Calculated properties

thermal ALD of TiSi2 on Si/Ti-terminated C54-TiSi2(131) (axes a < b < c) from Ti(CH3)Cl3, then SiCl4, then H2, doses: 10 Pa for 2 s then 100 Pa for 10 s then 100 Pa for 10 s, with 5 s purges; a mean-field microkinetic model on RPBE//rev-vdW-DF2 (worse than guessing on published processes) (remark: this model missed its lab check; growth from the precursor alone may be false; the model has no sink for the precursor's carbon, so any that stays limits growth; saturation is unsure, as dense layers rebuild the surface; no growth of TiSi2; that may be false, as this functional puts deposition too far uphill); net Si gain per ALD cycle at a substrate temperature of 300 °C 0.00 atoms/nm²; net Ti gain per ALD cycle at a substrate temperature of 300 °C 0.00 atoms/nm²; net Si gain per ALD cycle at a substrate temperature of 400 °C 0.044 atoms/nm²; net Ti gain per ALD cycle at a substrate temperature of 400 °C 0.073 atoms/nm²
gaseous TaO(OH)(OtBu)2, name: bis(tert-butoxo)(hydroxo)oxotantalum; binary-encounter-Bethe (BEB) theory on Hartree-Fock orbitals with an ωB97M-V threshold (remark: not checked against measurements); maximum total EI cross section 29.5 Å²; incident electron energy at maximum ionization cross section 84 eV